When a C atom (in C2H6Al; bonded to 3 H and Al; one of 2 alike) of the adsorbed product of the step S-H* + AlMe3 → S-AlMe2* + CH4 on Ge(100)-(2×1) with every dimer capped by one SH and one H, the SH groups aligned on one side of the row (surface coverage 0.78 nm⁻²) is calculated with HSE06 ΔSCF on r2SCAN+rVV10 geometries (remark: its lab check passed, but had no case like this; the product may have lower forms), the BE(C 1s) relative to E_vac of the surface prior to adsorption (single-line experimental calibration) is 288.13 eV.

We ran DD-r2SCAN on Tc_Ti in tetragonal strontium titanium oxide [No. 140] (total magnetic moment 0 μB for q = +3 and 1 μB for q = +2) (remark: the carrier changes its orbital on the way; depends on the cell's size; may include a distortion of the host itself; from an extrapolated curve; such barriers missed their lab check, and real ones can be far lower) and found that its height of the crossing point above the initial-state minimum in the configuration coordinate diagram, electron capture at q = +3 is 0.75 eV.

When a 5-atom Mg cluster on hydroxylated monoclinic HfO2(-111), with 2.3 terminal OH and 2.3 bridging OH per nm² (lowest form found, unreacted with the surface) is calculated with DFT (PBEsol) (remark: the same calculation in r2SCAN+rVV10 missed its lab check; may include a change of the surface itself), the dissociation energy for loss of one atom as an isolated adatom is 0.21 eV.

When a nearest-neighbor V_O–Ti_Zr pair in monoclinic zirconium oxide (charge 0, spin 1, on the O site with 3 Zr at a mean 2.09 Å, about C1 symmetry, nucleus: Zr with 6 O at 2.03 to 2.26 Å, 3.39 Å from the atom with the most spin) is calculated with DD-PBE0 on HSE06 geometries (remark: hardly checked against measurements for such a metal; the isotropic part is numerically unsure by about 3 MHz; the isotropic part lacks core polarization), the isotropic hyperfine parameter a for zirconium-91 is -10.6 MHz.

We ran HSE06 ΔSCF on r2SCAN geometries on the O atom (of those within 4 Å) whose 1s level changes most at an O vacancy holding one H (charge +1) in amorphous InGaO_x (In/Ga = 1/5) (remark: not checked against measurements; a learned potential made the glass; some sites aren't minima in HSE06; some sites include a lasting rearrangement of the glass) and found that its 1σ spread of the O 1s core-level binding-energy shift over 24 sites is 0.34 eV.

When InGaZnO4 (R3m) with Ce on 11.1% of the In sites (1.4×10²¹ cm⁻³) (crystal with Ga and Zn in separate layers, periodic array of neutral dopants, at the undoped r2SCAN lattice, no spin-orbit coupling) is calculated with r2SCAN meta-GGA (remark: not checked against measurements; dopant states pin the Fermi level, so the carrier count is an estimate), the doping-induced valence band edge shift (aligned at the host cores) is 0.005 eV, the remaining spectral weight at the top of the valence band is 98 %, the Ce contribution to the valence band maximum is 0.1 %, the VBM exchange splitting ΔEex (minority − majority) is 0.001 eV, the EC(doped) − EC(undoped) with the host cores aligned is 0.150 eV and the retained spectral weight at the conduction band minimum (CBM) is 93 %.

We ran r2SCAN meta-GGA on a Ga atom (bonded to 4 O; 2.71 Å from the defect) at interstitial H (charge -1; as a hydroxyl; nearest metals Ga at 2.4 Å, Zn at 2.7 Å, Ga at 2.7 Å, Ga at 3.0 Å and Zn at 3.1 Å) in amorphous GaZnO_x (Ga/Zn = 2/1) (remark: such values missed their lab check; a learned potential made the glass; metals trap two of the electrons) and found that its nuclear quadrupole coupling constant C_Q of ⁷¹Ga is 7.9 MHz and its quadrupolar asymmetry is 0.38.

When the reaction Ir(C2H4)2(Cp)* → Ir(C2H4)2* + (Cp)* on Ir(211) is calculated with RPBE//rev-vdW-DF2 (remark: this method puts whole depositions too far uphill; an adsorbate's ring lies on the surface, and has nearly left its metal), the energy change of the surface reaction, each species adsorbed on its own is -1.01 eV.